Simulation summary

- Sc2AlSi2 in P4/mbm: r2SCAN middle principal plasma frequency normalised by the highest 0.97, α_sol (flat surface) 47 %, visible light transmittance of a film 10 nm thick 17.8 %, localised surface plasmon Q factor (−ε1/ε2) for 555 nm light 0.00, power reflection coefficient at 555 nm 53 %, polarised reflectance contrast ΔR at 555 nm 8 points
- tetragonal Ni5InAs in No. 123: r2SCAN middle principal plasma frequency normalised by the highest 0.85, α_sol (flat surface) 36 %, visible light transmittance of a film 10 nm thick 27 %, localised surface plasmon Q factor (−ε1/ε2) for 633 nm light 0.46, power reflection coefficient at 633 nm 64 %, polarised reflectance contrast ΔR at 633 nm 0 points
- orthorhombic Ti6MoCo5 in No. 71: r2SCAN middle principal plasma frequency normalised by the highest 0.97, α_sol (flat surface) 44 %, visible light transmittance of a film 10 nm thick 15 %, localised surface plasmon Q factor (−ε1/ε2) for 633 nm light 0.00, power reflection coefficient at 633 nm 54 %, polarised reflectance contrast ΔR at 633 nm 1 points
- Y10Sn3Te3 in P-62m: r2SCAN+rVV10 middle principal plasma frequency normalised by the highest 0.70, α_sol (flat surface) 53 %, visible light transmittance of a film 10 nm thick 33 %, localised surface plasmon Q factor (−ε1/ε2) for 633 nm light 0.00, power reflection coefficient at 633 nm 46 %, polarised reflectance contrast ΔR at 633 nm 1 points